DFT results

Mo2Nb3Ta2 [#166], in the unit cell of Nb3Ru2Mo2
functional: optB88-vdW
computed band gap: 0.00 eV

Nb2Si2CGe3 [Cmm2]
functional: r2SCAN+rVV10
remark: doubtful: it includes the strain energy of another functional's geometry
formation energy: 0.29 eV/atom

Ca4SeSr2Te5 [#12], uniaxial [010] strain of -2%
functional: HSE06
computed smallest direct gap: 3.045 eV
hole mass (harmonic mean over directions): 0.367 m_e
energy relative to the unstrained cell: 2.421 meV/atom
uniaxial stress, positive in tension: -1.146 GPa

LaY2ScP4 [Imma], Imma order with 62% unlike pairs
functional: vdW-DF-cx
remark: doubtful: it includes the strain energy of another functional's geometry
formation energy: -1.59 eV/atom